| compound | symmetry | theory | lowest ω_opt(Γ) (< 0 if imaginary) [cm⁻¹] |
|---|---|---|---|
| Ga3AlN2Sb2 | Cm | DFT (PBEsol) | 49.38 |